Calculated properties

Q: What does harmonic transition-state theory on optB88-vdW//rev-vdW-DF2 give for the reaction hfac* + O* → CF3C(O)CC(CF3)O* + OH* on Ir(211) (hfac: hexafluoroacetylacetonate) (remark: the same calculation in rev-vdW-DF2 missed its lab check on barriers; a much lower path may exist)?
A: The log10 of the forward rate constant in s⁻¹ (200 °C, per site at unit coverages) is -3.7, the log10 of the forward rate constant in s⁻¹ (300 °C, per site at unit coverages) is -0.7, the log10 of the forward rate constant in s⁻¹ (400 °C, per site at unit coverages) is 1.4 and the log10 of the backward rate constant in s⁻¹ (300 °C, per site at unit coverages) is -0.6.

Task: estimate the r²SCAN+rVV10 result for SiMe3(NEt2) adsorbed on TiN(111), with a full layer of O in the places of the next N, and H on one O in three (coverage 1.08 per nm², intact) (remark: an idealized termination).
Answer: shortest hydrogen bond (O-H···N, from the surface's H to the acceptor) 1.58 Å, largest change in Si-N bond length on adsorption 0.059 Å and largest change in C-N bond length on adsorption 0.033 Å

Q: What does r²SCAN give for the 12 non-hydroxyl O atoms (those within 4 Å of the defect) at interstitial H (charge -1; as a hydroxyl; nearest metals Ga at 2.3 Å, In at 2.7 Å, In at 2.7 Å, Zn at 3.1 Å and In at 3.2 Å) in amorphous oxide with a metal composition of In:Ga:Zn = 3:1:2 (remark: not checked against measurements; a learned potential made the glass; metals trap two of the electrons, and in HSE06 such forms are almost never as stable as charge +1; includes a lasting rearrangement of the glass; without the cell's charged background, about 0.2 eV higher per unit of positive charge)?
A: The mean initial-state O 1s binding-energy shift (relative to the same atoms without the defect) is -0.03 eV.

Task: estimate the r²SCAN+rVV10 result for single Pt atom on freestanding 1H-phase WSe2 monolayer with two Se vacancies on opposite faces at nearest sites (saddle-point geometry for through-sheet diffusion) (remark: the saddle is unconfirmed).
Answer: distance from the sheet's mid-plane 0.95 Å, Bader charge of Pt -0.87 e, Hirshfeld moment of Pt 0.26 μB, net spin moment 2 μB, shortest Pt-W distance 2.41 Å and deformation energy of the sheet 3.71 eV

Q: What does r²SCAN+rVV10 give for the band of the wag of SiH2 bonded to C and Ge (mixed with the rock of CH3 bonded to Si; one mode per cell) at the reacting site after the step SiH3CH3(g) → SiH2CH3* + H* (at neighbouring atoms of two dimers in one row (bare Si and bare Ge)) on Si(001)-2×1 surface without adsorbates (in-plane cell area of 2.4 nm²) (remark: the product may have lower forms)?
A: The harmonic wavenumber is 668 cm-1 and the harmonic wavenumber with D in place of H is 492 cm-1.

Q: What does rev-vdW-DF2 give for CH3O* → HCHO* + H* on the Si-terminated tetragonal WSi2(112) surface?
A: The C-H distance in the transition state (breaking bond) is 2.00 Å, the magnitude of the transition state's imaginary frequency (rigid slab) is 580 cm-1, the net Bader charge on the adsorbate in the transition state is -0.96 e and the zero-point correction to the forward barrier is -0.19 eV.

Task: estimate the rev-vdW-DF2//r²SCAN+rVV10 result for the reaction [S]* + Si2Cl6 → Cl* + [S]Si(SiCl3)Cl2* at a full inhibitor layer of butanethiol (bound by BuSH → C4H9* + S* + ½ H2; 2.7 per nm²) on bare tungsten(110) (A = 1.48 nm² per cell) (remark: not checked against measurements; the separated products may be too high).
Answer: reaction energy (from the separated reactants to the separated products) 3.57 eV

Task: estimate the PBEsol ΔSCF on r²SCAN+rVV10 geometries result for a Cl atom (bonded to Hf; accepting an H bond from N; one of 3 alike) of intact adsorbed HfCl4 on β-Si3N4(0001) (6.0 NH2/nm², 6.0 NH/nm²) (surface concentration Γ = 0.67 nm⁻²) (remark: its lab check passed, but had no case like this).
Answer: core-level Cl 2p3/2 binding energy (from the vacuum level of the adsorbate-free surface, calibrated to one measured line) 203.50 eV

Task: estimate the ωB97X-D3(BJ) result for the gas-phase reaction Hf(CH3)2Cp2 + Si(OH)(OSiH3)3 → Hf(OSi(OSiH3)3)(CH3)2Cp + CpH (second reactant: a molecular model of a lone silanol; surface modeled: silica).
Answer: activation entropy at 298 K and 1 bar (from separated reactants, singlet path) -225.5 J/(mol K) and zero-point contribution to the activation enthalpy (from separated reactants, singlet path) -10.3 kJ/mol

Task: estimate the PBEsol on HSE06 geometries result for Cr on Al's site in α-Al2O3 (R-3c) (charge 0, spin 3/2, about C3 symmetry, nucleus: Al with 6 O at 1.85 to 1.97 Å, 2.8 Å from the atom with the most spin, mean of 3 alike) (remark: the isotropic part lacks core polarization).
Answer: isotropic ²⁷Al hyperfine coupling a 4.79 MHz and axial ²⁷Al hyperfine coupling b (A∥ = a + 2b) 0.91 MHz

Q: What does ωB97M(2) with measured sublimation enthalpies and rev-vdW-DF2's formation energy of the solid give for the reaction Sc(Me-amd)Cp2(g) + 5/2 [AlCl3]2(g) + 7 H2(g) → Al3Sc(s) + Al(Me-amd)Cl2(g) + AlCp(g) + CpH(g) + 13 HCl(g) (Me-amd: N,N'-dimethylacetamidinate) (remark: the same calculation in ωB97M-V missed its lab check)?
A: The reaction enthalpy at 298 K is 18.09 eV.

Q: What does RPBE give for the bound vacancy–nitrogen pair in Co (Fm-3m, #225) (spin-polarized, FM order) (remark: not checked against measurements)?
A: The log10 of the vacancies per host atom needed to trap half of the N (100 °C) is -6.5, the log10 of the vacancies per host atom needed to trap half of the N (400 °C) is -3.9 and the log10 of the vacancies per host atom needed to trap half of the N (800 °C) is -2.8.